r2SCAN predicts that triclinic Co2Ni2Pt7 [P-1] has a states at the Fermi level per eV per atom of its element (Co 3d) of 1.03, a states at the Fermi level per eV per atom of its element (Ni 3d) of 0.88 and a states at the Fermi level per eV per atom of its element (Pt 5d) of 0.57.

r2SCAN gives NbVCoPt [Pmmm] a mean spins with what they induce (V) of 1.02 μB and a mean spins with what they induce (Co) of 0.98 μB.

r²SCAN + SOC predicts that triclinic C9H9NO3S [P-1] has a r2SCAN gap with the coupling of 2.64 eV.

r2SCAN predicts that Pd3Ag4 [C2/m] has a formation energy of 0.01 eV per atom.

r2SCAN predicts that rhombohedral ZrAu4Zn3 [R-3m] has a plasma frequency of 5.42 eV, a rms Fermi velocity of 6.92 ×10⁵ m/s, a resistivity times mean free path of 12.1 ×10⁻¹⁶ Ω m², a lowest plasma frequency of 5.18 eV, a highest plasma frequency of 5.53 eV and a resistivity times mean free path along best axis of 11.7 ×10⁻¹⁶ Ω m².

r²SCAN+rVV10 predicts that tetragonal Cs2PuCl4 [I4/mmm] has a sizes of spin moments (with spin-orbit coupling, Pu) of 5.13 μB and a net spin moment (with spin-orbit coupling) of 5.87 μB per formula unit.

r2SCAN predicts that Ag8In [I4/mmm] has a states at the Fermi level of 0.26 per eV per atom.

r2SCAN predicts that Ag3NpS4 [P2/c] has a mean Bader charge (Ag) of 0.53 e, a mean Bader charge (Np) of 2.01 e and a mean Bader charge (S) of -0.90 e.

r2SCAN predicts that cubic NbRhIrCu [F-43m] has a wavelength (dip in reflectance) of 700 nm and a reflectance (dip in reflectance) of 52 %.

r2SCAN predicts that orthorhombic VMn2NiP2 [Pmc2_1] has a largest spin moment within a sphere of 3.53 μB and a best other order less best altermagnet of -23 meV per magnetic atom.

r²SCAN+U predicts that triclinic La4Mn3TiO12 [P-1] has a mean Bader basin volume (La) of 17.6 Å³, a mean Bader basin volume (Mn) of 8.1 Å³, a mean Bader basin volume (Ti) of 6.7 Å³ and a mean Bader basin volume (O) of 12.4 Å³.

r2SCAN predicts that ScNbSb [Pnma] has a reflectance (450 nm) of 46 %, a reflectance (550 nm) of 48 %, a reflectance (633 nm) of 51 % and a reflectance (650 nm) of 52 %.

r2SCAN gives tetragonal Pd6Zn2As [P4_2/mnm] a formation energy of -0.40 eV per atom.

r2SCAN predicts that tetragonal NaBeAsO4 [I-4] has a shear modulus of 41.0 GPa, a Young's modulus of 102 GPa, a Poisson ratio of 0.24, a density of 3.37 g/cm³, a hydrostatic bulk modulus of 64.3 GPa and a universal anisotropy index of 0.38.

r2SCAN predicts that monoclinic AgPd2F6 [C2/m] has a nearest neighbours (Pd–F) of 1.95 Å and a nearest neighbours (Ag–F) of 2.13 Å.

r2SCAN predicts that ZrRh [Cmcm] has a plasma frequency of 4.41 eV, a rms Fermi velocity of 4.37 ×10⁵ m/s, a resistivity times mean free path of 11.7 ×10⁻¹⁶ Ω m², a lowest plasma frequency of 3.41 eV, a highest plasma frequency of 5.08 eV and a resistivity times mean free path along best axis of 8.99 ×10⁻¹⁶ Ω m².